{"compound": "zinc-blende carborundum", "system": "iron incorporated on the silicon sublattice (FeSi), 3C polytype, charge 0, spin 2, about C3v symmetry, nucleus: Si with 4 C at 1.88 to 1.89 Å, 3.07 Å from the atom with the most spin, mean of 3 alike", "method": "DFT-HSE06", "remark": "may be spin-contaminated; the isotropic part lacks core polarization", "²⁹Si HFC Axx (principal value of smallest magnitude) [MHz]": -3.14, "²⁹Si hyperfine parameter A2 (principal values ordered by magnitude) [MHz]": -3.27, "largest-magnitude principal component of A(²⁹Si) [MHz]": -4.68}
{"compound": "HfSiO4", "space_group": "I41/amd", "system": "La on Hf's site next to Si on Hf's site, charge -2, spin 1/2, about C1 symmetry, nucleus: Si with 3 O at 1.71 to 1.77 Å, part of the defect and with the most spin", "method": "DFT-HSE06", "remark": "the isotropic part lacks core polarization", "²⁹Si HFC Axx (principal value of smallest magnitude) [MHz]": -2425, "²⁹Si hyperfine parameter A2 (principal values ordered by magnitude) [MHz]": -2426, "largest-magnitude principal component of A(²⁹Si) [MHz]": -2580}
{"compound": "diamond cubic Si", "space_group": "Fd-3m", "system": "Zn on Si's site next to interstitial Cr, charge -1, spin 5/2, about C3v symmetry, nucleus: Si with 4 Si at 2.36 Å, 4.59 Å from the atom with the most spin, mean of 3 alike", "method": "DFT-HSE06", "remark": "the isotropic part lacks core polarization", "²⁹Si HFC Axx (principal value of smallest magnitude) [MHz]": -3.30, "²⁹Si hyperfine parameter A2 (principal values ordered by magnitude) [MHz]": -3.46, "largest-magnitude principal component of A(²⁹Si) [MHz]": -3.95}
{"compound": "Si2N2O", "space_group": "Cmc21", "system": "F on O's site next to F on O's site, charge -1, spin 1/2, about Cs symmetry, nucleus: Si with 1 O at 1.64 Å and 3 N at 1.72 to 1.73 Å, 3.03 Å from the atom with the most spin, mean of 2 alike", "method": "DFT-HSE06", "remark": "this charge is never the stable one; the isotropic part lacks core polarization", "²⁹Si HFC Axx (principal value of smallest magnitude) [MHz]": -26.5, "²⁹Si hyperfine parameter A2 (principal values ordered by magnitude) [MHz]": -26.8, "largest-magnitude principal component of A(²⁹Si) [MHz]": -31.6}